Sn$_3$GeSi$_2$ (No. 21)
functional: HSEsol
theoretical band gap: 0.70 eV